Simulation summary

Within DFT (r2SCAN), Pd₅V in Cmmm, No. 65 is found to have a Curie Weiss temperature of 219 K.